compound & method & remark & n-type Schottky barrier height [eV] & p-type Schottky barrier height [eV] & lab value \\
\hline
Ga2AsSb(001)–Ru2Si interface & r²SCAN with HSE06 band edges & this method failed a lab check: a barrier's change between two contacts on one III–V crystal; this method failed a lab check: a barrier's change between two nitrides or other such compounds on Si or Ge & 0.0260 & 0.386 & - \\
bct In(001)/orthorhombic CaSc2O4(001) contact, lattice match 2 & r²SCAN+rVV10 with HSE06 band edges & this method failed a lab check: a barrier's change between two metals on one substrate & 1.66 & 3.54 & - \\
face-centered cubic Pt(110)/double perovskite Ca3WO6(010) contact & r²SCAN+rVV10 with HSE06 band edges & this method failed a lab check: a barrier's change between two metals on one substrate & 1.66 & 2.96 & - \\
Pm-3m SrHg(110) on Cmc21 ZrGeTe4(010) & r²SCAN+rVV10 with HSE06 band edges & this method failed a lab check: a barrier's change between two metals on one substrate & -0.00254 & 0.641 & - \\
R-3m Sb(01-15) on Fm-3m SrS(100) & r²SCAN+rVV10 with HSE06 band edges & this method failed a lab check: a barrier's change between two metals on one substrate & 2.08 & 1.34 & - \\
tetragonal Ta4N5(001)/orthorhombic TiP2S6(110) contact & r²SCAN+rVV10 with HSE06 band edges & this method failed a lab check: a barrier's change between two metals on one substrate & 0.346 & 1.98 & - \\
body-centered cubic Mo(110)/tetragonal YPO4(100) contact, lattice match 2 & r²SCAN+rVV10 with HSE06 band edges & this method failed a lab check: a barrier's change between two metals on one substrate & 3.28 & 4.59 & - \\
1L PtSe2/IrO2(110) interface & r²SCAN+rVV10 with HSE06 band edges & this method failed a lab check: a barrier's change between two contacts, against spectra & 0.846 & 0.896 & - \\
Si(110)–Ti interface & r²SCAN with HSE06 band edges & - & 0.204 & 0.915 & Ti on Si: Schottky barrier for electrons 0.5 eV (300 K, n-type, approximate), Schottky barrier for holes 0.61 eV (p-type) \\
1L MoSe2/NbN(100) interface & r²SCAN+rVV10 with HSE06 band edges & this method failed a lab check: a barrier's change between two contacts, against spectra & 0.340 & 1.46 & - \\
CaF2-type NiSi2(110)/cubic BaO(100) contact & r²SCAN+rVV10 with HSE06 band edges & this method failed a lab check: a barrier's change between two metals on one substrate & 2.43 & 0.795 & - \\
α-Al(100)/orthorhombic La3TaO7(001) contact & r²SCAN+rVV10 with HSE06 band edges & this method failed a lab check: a barrier's change between two metals on one substrate & 1.10 & 3.83 & - \\
LuSi on Ge(001) & r²SCAN with HSE06 band edges & - & 0.350 & 0.302 & - \\
hexagonal Hf5Ge3(10-10)/hexagonal Al5C3N(0001) contact & r²SCAN+rVV10 with HSE06 band edges & this method failed a lab check: a barrier's change between two metals on one substrate & 0.210 & 2.09 & - \\
tetragonal FePt(001)/cubic ZnSe(110) contact & r²SCAN+rVV10 with HSE06 band edges & this method failed a lab check: a barrier's change between two metals on one substrate & 0.562 & 1.78 & - \\
In2AsP(001)–RhSi interface & r²SCAN with HSE06 band edges & this method failed a lab check: a barrier's change between two contacts on one III–V crystal; this method failed a lab check: a barrier's change between two nitrides or other such compounds on Si or Ge & -0.00827 & 0.759 & - \\
Cd2SeTe(110)–Cd interface & r²SCAN with HSE06 band edges & this method failed a lab check: a barrier's change between two contacts on one III–V crystal; this method failed a lab check: a barrier's change between two nitrides or other such compounds on Si or Ge & 0.0247 & 1.07 & - \\
hexagonal Zr(10-11)/B1 MgO(100) contact & r²SCAN+rVV10 with HSE06 band edges & this method failed a lab check: a barrier's change between two metals on one substrate & 1.95 & 4.75 & - \\
tetragonal MoO2(100)/monoclinic La2SiO5(10-1) contact, lattice match 2 & r²SCAN+rVV10 with HSE06 band edges & this method failed a lab check: a barrier's change between two metals on one substrate & 4.21 & 2.03 & - \\
fcc Ni(100)/tetragonal BaWO4(001) contact & r²SCAN+rVV10 with HSE06 band edges & this method failed a lab check: a barrier's change between two metals on one substrate & 1.70 & 4.51 & - \\
1L GeS/PtTe interface & r²SCAN+rVV10 with HSE06 band edges & this method failed a lab check: a barrier's change between two contacts, against spectra & 1.55 & 0.852 & - \\
P6/mmm YbSi2(11-20) on P4/ncc Sr3SiO5(101) & r²SCAN+rVV10 with HSE06 band edges & this method failed a lab check: a barrier's change between two metals on one substrate & 2.22 & 3.40 & - \\
1L MoS2/Pd(111) interface & r²SCAN+rVV10 with HSE06 band edges & this method failed a lab check: a barrier's change between two contacts, against spectra & 0.918 & 1.16 & - \\
cubic Ta3Al2C(100)/rhombohedral RbNdS2(0001) contact & r²SCAN+rVV10 with HSE06 band edges & this method failed a lab check: a barrier's change between two metals on one substrate; 4f levels left out & 1.60 & 1.48 & - \\
face-centered cubic Ag(100)/cubic CoCr2O4(100) contact & r²SCAN+rVV10 with HSE06 band edges & this method failed a lab check: a barrier's change between two metals on one substrate & 1.69 & 2.17 & - \\
tetragonal NbAs(101)/trigonal Pd3P2S8(0001) contact & r²SCAN+rVV10 with HSE06 band edges & this method failed a lab check: a barrier's change between two metals on one substrate & 1.23 & 1.29 & - \\
Im-3m Nb(110) on R-3m RbNdSe2(10-14) & r²SCAN+rVV10 with HSE06 band edges & this method failed a lab check: a barrier's change between two metals on one substrate; 4f levels left out & 0.0918 & 2.42 & - \\
face-centered cubic Rh(111)/trigonal BaMg2As2(0001) contact & r²SCAN+rVV10 with HSE06 band edges & this method failed a lab check: a barrier's change between two metals on one substrate & 0.566 & 1.01 & - \\
hexagonal Re(0001)/PbFCl-type NdSF(001) contact & r²SCAN+rVV10 with HSE06 band edges & this method failed a lab check: a barrier's change between two metals on one substrate; 4f levels left out & -0.128 & 2.18 & - \\
cubic YB6(110)/tetragonal ThOS(001) contact & r²SCAN+rVV10 with HSE06 band edges & this method failed a lab check: a barrier's change between two metals on one substrate & -0.418 & 2.27 & - \\
InGaAs2(110)–W interface & r²SCAN with HSE06 band edges & this method failed a lab check: a barrier's change between two contacts on one III–V crystal; this method failed a lab check: a barrier's change between two nitrides or other such compounds on Si or Ge & -0.205 & 0.724 & - \\
body-centered cubic Nb(110)/cubic Ge(110) contact & r²SCAN+rVV10 with HSE06 band edges & this method failed a lab check: a barrier's change between two metals on one substrate & 0.563 & 0.108 & - \\